Computed values

YSnSbS4, 2D sheet by WC (remark: doubtful) → ionization potential 5.70 eV
BiSb3Se4Te2, sheet by GGA-PBE → ionization potential 5.59 eV
ordered W0.5Mo0.5Se2, 2D sheet by revTPSS → ionization potential 5.31 eV
BiSbTe2Se, 2D sheet by HSE06 hybrid DFT (remark: doubtful) → ionization potential 5.94 eV
ScSbSTe2, 2D sheet by LAK (remark: doubtful) → ionization potential 5.87 eV
CrS2 (chromium disulfide), 2D sheet by DFT-LDA → ionization potential 6.11 eV
ordered In0.5Ga0.5Se, 2D sheet, at the lattice parameters of InGaS2 by GGA-PBEsol (remark: doubtful) → ionization potential 5.27 eV
BiSbSe2Te, 2D sheet by GGA-PBEsol → ionization potential 5.59 eV
SbAlSeTe2, 2D sheet by GGA-PBE (remark: doubtful) → ionization potential 4.58 eV
GaSe (gallium(II) selenide), 2D sheet by GGA-PBE → ionization potential 5.81 eV
ordered Sn0.75Ge0.25O, 2D sheet by r2SCAN+rVV10 → ionization potential 5.69 eV
Zr3Cl4F2, 2D sheet by PW91 → ionization potential 4.10 eV
PbSe (lead(II) selenide), 2D sheet by GGA-PBEsol → ionization potential 4.39 eV
BiSbTe3, sheet by PBE+rVV10L → ionization potential 5.09 eV
GeSb2Se4, 2D sheet by GGA-PBE (remark: doubtful) → ionization potential 5.64 eV
CdBrI, 2D sheet, strained +0.8% along both in-plane axes by r2SCAN meta-GGA (remark: doubtful) → ionization potential 6.93 eV